Simulation summary

- I4KLi2Rb (Amm2): PBEsol+D3 atomic volume 36 Å^3/atom
- OZn (P42/mmc): HSE06 (remark: doubtful) theoretical lowest direct band-gap energy E_dir 1.464 eV [experimental value: OZn (wurtzite, P63mc): band gap 3.37 eV (bulk)]
- Cd3MgS3Se (P3m1), (0001) biaxial strain, ε = +2.4%: r²SCAN atomic volume 26 Å^3/atom
- AgHg2InS2Se2 (Cm): HISS+SOC hole conductivity effective mass (directional harmonic mean) 0.273 m_e, alloy formation enthalpy from the Cm parent compounds AgHg2InS4 and AgHg2InSe4 14.21 meV atom⁻¹
- CCl2F2 (Fdd2), at 3 GPa: r2SCAN+D3(BJ) distance from fluorine to the furthest atom in its first coordination sphere 1.335 Å, relative volume variation -17.25 %
- As2In4PSb (I-4): PBEsol compression modulus 54 GPa
- Cu2S3Si (Cmc21), (001) biaxial strain, ε = -2%: HSE06 lowest Γ-point phonon frequency excluding acoustic modes (imaginary reported as negative) 68.48 1/cm
- Mo4STe7 (P3m1): r2SCAN+rVV10 (remark: without LO-TO splitting) highest optical phonon frequency at Γ 372 1/cm
- GeNiPd (P4/nmm): TASK DOS near E_F (about ±0.2 eV) 0.152 states/eV per atom
- Zn7Se2Te5 (C2/m): r²SCAN theoretical VBM–CBM gap 0.0 eV
- LiNiScSi (F-43m): PBEsol (remark: without LO-TO splitting) highest optical phonon frequency at Γ 465 1/cm
- H6PdPt (R-3), (10-10) biaxial strain, ε = -1.6%: r²SCAN lowest Γ-point phonon frequency excluding acoustic modes (imaginary reported as negative) 124.8 1/cm
- PdSbSr (P63/mmc): optB88-vdW lowest Γ-point phonon frequency excluding acoustic modes (imaginary reported as negative) 47.51 1/cm
- BGaInP3 (P3m1), (0001) biaxial strain, ε = -0.5%: MACE-MPA-0 (machine-learned potential) atomic volume 19 Å^3/atom
- Pt2Te (P63/mmc), +4.5% uniaxial strain along [1-100], other dimensions held: PBEsol theoretical VBM–CBM gap 0.0 eV
- Sr3Ga2O6 (I4/mmm): LDA m_e* 0.37 m_e